Computed values

| Formula | Symmetry | System | Theory | Remark | Result | experimental value |
|---|---|---|---|---|---|---|
| FrLiPo | P4/nmm | (100) surface, 12.9 Å film | HSE06 | - | ionization potential (IP) 4.10 eV | - |
| barium metatantalate(10$\bar{1}$1) surface | P$\bar{3}$1m, trigonal | film thickness 10.7 Å | r2SCAN | - | γ$_{surf}$ 0.71 J/m2 | - |
| Ba$_3$SrO$_8$ | Immm, orthorhombic | - | HSE06 | - | atomic volume 16.0 Å³/atom | - |
| Ni4Cu4Zn | I4/mmm | (001) surface, 3.6 Å film | vdW-DF3-opt1 | - | electron work function 5.16 eV | - |
| TiVAl$_2$(100) surface | I4/mmm, tetragonal | film thickness 9.6 Å | PET-OMat-S (machine-learned potential) | - | γ$_{surf}$ 1.68 J/m2 | - |
| TiAu$_3$Zn$_3$ | R$\bar{3}$, rhombohedral | - | r2SCAN | doubtful | bulk modulus B$_0$ 119 GPa | - |
| OsSbTe | P21/c | - | HSE06 | - | cell parameter a 6.606 Å; unit cell dimension b 6.524 Å; c-axis length 6.677 Å; ρ$_{calc}$ 11.08 g cm⁻³; average nearest-neighbor distance ⟨d$_{NN}$⟩ 2.616 Å; interaxial angle β in the conventional cell 113.7 degrees | density = 10.96 g/cm³ (arsenopyrite type, 298 K, X-ray density) |
| Hf$_4$ZrC$_2$N$_3$(110) surface | C2/m, monoclinic | film thickness 9.1 Å | HSE06 | doubtful: it includes the strain energy of another functional's geometry | γ$_{surf}$ 3.34 J/m2 | - |
| Rh$_2$InSn | - | (100) film, approximately 9 Å thick, {110} in cubic notation | vdW-DF2 | - | electron work function 4.47 eV | - |
| La$_2$Pd$_4$AgSb$_3$ | C222, orthorhombic | tin replacing antimony ($\mathrm{Sn_{Sb}}$) (5-fold site), 1 of 9 replaced | r2SCAN+SOC | doubtful: it includes the strain energy of another functional's geometry | energy of substitution 0.43 eV | - |
| Zn5Cd3Hg2Se2Te8 | Pm | - | LDA | doubtful: it includes the strain energy of another functional's geometry | mixing energy relative to Cd$_4$HgSeTe$_4$ and Zn$_4$HgSeTe$_4$ in the R3m structure 3.451 meV atom⁻¹ | - |
| Mg$_{14}$MnGa | P$\bar{6}$m2, hexagonal | - | rMS-RPBEl | - | density of states within about 0.4 eV of the Fermi energy 0.414 states/eV per atom; near-E$_F$ spin polarization -21.09 %; maximum site-projected spin moment 4.038 μB | - |
| hexagonal diamond silicon(10$\bar{1}$1) surface | - | H-capped slab of thickness 13.2 Å | LDA | doubtful: it includes the strain energy of another functional's geometry | excess energy per unit surface area vs. the bulk and free H$_2$ molecules 0.221 J/m2 | - |
| V2Ti2O7 | P-1 | (010) surface, 10.0 Å film | HSE06 | - | electron affinity (EA) 4.71 eV | - |
| LaAuZnAs$_2$(11$\bar{2}$0) surface | P3m1, trigonal | film thickness 4.3 Å | r2SCAN | - | theoretical energy band gap 1.33 eV | - |
| InAlS2 | C2 | (100) surface, 15.0 Å film | HSE06 | doubtful: it includes the strain energy of another functional's geometry | γ$_{surf}$ -0.01 J/m2 | - |
| Ga$_5$Al$_2$As$_4$Sb$_3$ | P1, triclinic | - | PBEsol | - | theoretical electronic gap between occupied and empty levels 0.000 eV | - |
| Mg$_3$La$_4$Y(110) surface | P4/mmm, tetragonal | film thickness 13.6 Å | HSEsol | - | theoretical energy band gap 0.00 eV | - |
| VPtS$_4$ | C2/m, monoclinic | neutral platinum monovacancy ($\mathrm{v_{Pt}}$), pure-element reservoirs, 36-atom supercell | HSE06+D3(BJ) | doubtful: it includes the strain energy of another functional's geometry | formation energy 3.95 eV | - |
| NbPtCu | P-6m2 | neutral Pt vacancy, 36-atom cell, from the pure elements | PBEsol | doubtful | formation energy 2.22 eV | - |
| ZrVSnSe6 | Cm | - | HSE06+D3(BJ) | - | density of states within about 0.2 eV of the Fermi energy 0.318 states/eV per atom; near-E$_F$ spin polarization 50.13 %; maximum site-projected spin moment 1.737 μB | - |
| AgPb2ClBr4 | C2/m | - | PBEsol+D3(BJ) | doubtful | direction-averaged optical dielectric constant 6.593; long-wavelength index of refraction (isotropic average) 2.568 | - |
| delafossite copper aluminum oxide | R$\bar{3}$m, rhombohedral | tantalum replacing copper ($\mathrm{Ta_{Cu}}$), 11.1% Ta doping | DD-r2SCANH | - | theoretical electronic gap between occupied and empty levels 1.473 eV; total magnetization of the cell 2 μB; maximum site-projected spin moment 1.092 μB | - |
| YNi$_4$Zn$_8$ | C2/m, monoclinic | platinum replacing nickel ($\mathrm{Pt_{Ni}}$), 1 of 8 replaced | HSEsol | - | density of states within about 0.4 eV of the Fermi energy 0.376 states/eV per atom | - |